DFT results

According to rev-vdW-DF2, one C atom in Ru(0001) (substitutional site, top surface layer) (off-site relaxation of C) (remark: metastable, as the impurity lies lower away from the site) has a vertical position of C above the clean surface's outermost atoms of -0.53 Å, a C displacement from the ideal lattice site of 1.33 Å, a d_min(C–Ru) of 1.99 Å, a partial charge on C from Bader analysis of -0.67 e and a maximum host-atom displacement Δr_max of 0.15 Å.
At the rev-vdW-DF2 level, C in place of one Rh atom 4.3 Å below the Al/Rh-terminated RhAl(110) surface (C relaxes off the site) shows a vertical position of C above the clean surface's outermost atoms of -3.50 Å, a C displacement from the ideal lattice site of 1.15 Å, a d_min(C–Al) of 2.06 Å, a d_min(C–Rh) of 2.09 Å, a partial charge on C from Bader analysis of -2.00 e and a maximum host-atom displacement Δr_max of 0.27 Å.
According to rev-vdW-DF2, Mo(110) with one Mo atom 4.4 Å below the surface replaced by C (off-site relaxation of C) has a vertical position of C above the clean surface's outermost atoms of -5.25 Å, a C displacement from the ideal lattice site of 1.21 Å, a d_min(C–Mo) of 2.13 Å, a partial charge on C from Bader analysis of -1.19 e and a maximum host-atom displacement Δr_max of 0.21 Å.
At the rev-vdW-DF2 level, C in place of one Ti atom 4.2 Å below the Al-terminated γ-TiAl(110) surface (indices of the four-atom cell, C relaxes off the site) shows a vertical position of C above the clean surface's outermost atoms of -5.40 Å, a C displacement from the ideal lattice site of 1.80 Å, a d_min(C–Ti) of 2.01 Å, a d_min(C–Al) of 2.02 Å, a partial charge on C from Bader analysis of -2.24 e and a maximum host-atom displacement Δr_max of 0.09 Å.
At the rev-vdW-DF2 level, a single C_Si defect 5.6 Å beneath the Si-terminated ZrSi₂(021) surface (axes c < a < b) shows a vertical position of C above the clean surface's outermost atoms of -5.54 Å, a C displacement from the ideal lattice site of 0.35 Å, a d_min(C–Si) of 2.04 Å, a partial charge on C from Bader analysis of -1.88 e and a maximum host-atom displacement Δr_max of 0.26 Å.
At the rev-vdW-DF2 level, a single C-for-Ni substitution 0.7 Å under the terminating Si plane of NiSi₂(111) (off-site relaxation of C) shows a vertical position of C above the clean surface's outermost atoms of -1.27 Å, a C displacement from the ideal lattice site of 0.83 Å, a d_min(C–Si) of 1.90 Å, a partial charge on C from Bader analysis of -2.55 e and a maximum host-atom displacement Δr_max of 0.78 Å.
At the rev-vdW-DF2 level, a single C_Si defect 0.4 Å beneath the Si-terminated NbSi₂(10-12) surface (off-site relaxation of C) shows a vertical position of C above the clean surface's outermost atoms of -1.26 Å, a C displacement from the ideal lattice site of 0.98 Å, a d_min(C–Si) of 2.04 Å, a d_min(C–Nb) of 2.14 Å, a partial charge on C from Bader analysis of -1.75 e and a maximum host-atom displacement Δr_max of 0.13 Å.
According to rev-vdW-DF2, the transition-state structure for C diffusing into the Rh(110) slab (θ_C = 1.6 atoms/nm², between the lowest energy minima in the depth ranges 0–2.15 Å and 2.15–4.3 Å) has a vertical position of C above the clean surface's outermost atoms of -3.25 Å, a d_min(C–Rh) of 1.82 Å and a partial charge on C from Bader analysis of -0.38 e.
At the rev-vdW-DF2 level, Ir(111) with one Ir atom 2.2 Å below the surface replaced by C (off-site relaxation of C) shows a vertical position of C above the clean surface's outermost atoms of -0.98 Å, a C displacement from the ideal lattice site of 1.98 Å, a d_min(C–Ir) of 1.99 Å, a partial charge on C from Bader analysis of -0.48 e and a maximum host-atom displacement Δr_max of 0.17 Å.
At the rev-vdW-DF2 level, one C atom filling a single Al vacancy 2.1 Å beneath the Al/Co-terminated (110) facet of CoAl (off-site relaxation of C) shows a vertical position of C above the clean surface's outermost atoms of -1.37 Å, a C displacement from the ideal lattice site of 1.14 Å, a d_min(C–Co) of 1.81 Å, a d_min(C–Al) of 2.17 Å, a partial charge on C from Bader analysis of -0.95 e and a maximum host-atom displacement Δr_max of 0.39 Å.
At the rev-vdW-DF2 level, one C atom filling a single Si vacancy 3.4 Å beneath the Si/Ti-terminated (210) facet of TiSi (axes b < c < a) shows a vertical position of C above the clean surface's outermost atoms of -3.34 Å, a C displacement from the ideal lattice site of 0.17 Å, a d_min(C–Ti) of 2.24 Å, a d_min(C–Si) of 2.33 Å, a partial charge on C from Bader analysis of -1.65 e and a maximum host-atom displacement Δr_max of 0.28 Å.
At the rev-vdW-DF2 level, Pd(111) with one Pd atom 4.5 Å below the surface replaced by C (off-site relaxation of C) shows a vertical position of C above the clean surface's outermost atoms of -3.34 Å, a C displacement from the ideal lattice site of 2.01 Å, a d_min(C–Pd) of 1.97 Å, a partial charge on C from Bader analysis of -0.23 e and a maximum host-atom displacement Δr_max of 0.09 Å.